At the r²SCAN+rVV10 level, ZrTiS6 in Pm shows a volume of 19.8 Å³ per atom. At the DFT-r2SCAN level, orthorhombic InAsTe in Pnma, orthorhombic shows a density of 5.51 g/cm³, an energy above competing phases of 76 meV/atom and a cohesive energy of 2.77 eV/atom. Experiment gives InAsTe (cubic) a density of 6.1 g/cm³ (calculated from lattice parameter, X-ray diffraction). According to DFT-r2SCAN, tetragonal RhZr3 in I-42m, tetragonal (no spin) has a shear modulus of 14.4 GPa and a Young's modulus of 41.5 GPa. At the DFT-r2SCAN level, triclinic V2AgO6 (111) in P-1, triclinic shows a work function of 7.08 eV.